Computed values

Formula  System  Functional  Remark  Initial-state contribution to the O 1s binding energy shift from the average over O atoms in the defect-free film [eV]  Initial-state O 1s core-level shift (CLS) from the same atom's binding energy in the pristine structure [eV]
amorphous-phase InGaZnO4  O atom (bonded to 1 In, 1 Ga and 1 Zn; 2.80 Å from the defect) at interstitial H (charge +1; as a hydroxyl; nearest metals Zn at 2.2 Å, Ga at 2.3 Å, In at 2.4 Å, In at 2.6 Å and Zn at 2.7 Å)  r2SCAN  not checked against measurements; a learned potential made the glass; without the cell's charged background, about 0.2 eV higher per unit of positive charge; with the core hole its sign may differ  -0.01  0.17